intermetallic Ta₂PdPt₉ (P4/mmm) by r²SCAN => nearest neighbours (Ta–Pt) 2.68 Å, nearest neighbours (Pt–Pt) 2.77 Å, nearest neighbours (Pd–Pt) 2.80 Å
sodium neptunium tungsten oxide NaNpW₂O₈ (I-4) by r²SCAN => nearest neighbours (W–O) 1.79 Å, nearest neighbours (Np–O) 2.45 Å, nearest neighbours (Na–O) 2.50 Å
francium technetium oxide Fr₃TcO₃ (P2₁/m) by r²SCAN+rVV10 => energy above hull 0.0 meV/atom, density 6.98 g/cm³, formation energy with spin-orbit coupling -1.491 eV/atom
NiBa₂SbN (P4/mmm) by r²SCAN+rVV10 => states at the Fermi level per eV per atom of its element (Ba 5d) 0.14, states at the Fermi level per eV per atom of its element (Ni 3d) 0.59, states at the Fermi level per eV per atom of its element (Sb 5s) 0.011, states at the Fermi level per eV per atom of its element (Sb 5p) 0.26, states at the Fermi level per eV per atom of its element (N 2p) 0.37